{"formula": "sudovikovite (platinum diselenide)", "xc": "PET-OMAD-S (machine-learned potential)", "remark": "doubtful: it includes the strain energy of another functional's geometry", "ΔE (vs. P21/c phase) [meV atom⁻¹]": -124.9}
{"formula": "Sr2SnAs2", "sg": "Immm", "xc": "r²SCAN", "calculated E_gap [eV]": 0.0}